With ωB97M-V on a saddle from the learned potential OrbMol-v2, we obtain for the gas-phase oxidative addition RuCl4 + HCl → RuHCl5 (remark: not checked against measurements; DFT didn't confirm this saddle; a ground state's spin is unsure) a triplet transition-state electronic energy versus separated reactants of 220.2 kJ mol⁻¹. Calculations on the gas-phase reaction CoCp(CO) + Si(OH)3(Si(OH)3) → Co(Si(OH)3)2Cp(CO) (second reactant: a molecular model of an oxygen vacancy, which is an Si-Si bond; surface modeled: silica) with ωB97M-V on a saddle from the learned potential OrbMol-v2 (remark: not checked against measurements; DFT didn't confirm this saddle) yield an electronic energy of the step 2 of 2 transition state on the triplet surface relative to separated reactants of -31.2 kJ mol⁻¹. Calculations on the gas-phase reaction MoOF4 + Si(OSiH3)3 → MoF4 + Si(O)(OSiH3)3 (second reactant: a molecular model of an E′ centre, which is a threefold Si with an unpaired electron; surface modeled: silica) with PBE0-D3(BJ) on a saddle from the learned potential OrbMol-v2 (remark: not checked against measurements; DFT didn't confirm this saddle) yield a transition-state electronic energy relative to the separated reactants (doublet path, step 2 of 2) of 96.8 kJ/mol. With PW6B95-D3(BJ) on a saddle from the learned potential OrbMol-v2, we obtain for the gas-phase oxidative-addition pathway from Rh(CH2CHCH2)(CO)2 + Cl2 to Rh(CH2CHCH2)Cl2(CO)2 (remark: not checked against measurements; DFT didn't confirm this saddle) a singlet TS electronic energy with respect to the isolated reactants of 56.1 kJ mol⁻¹.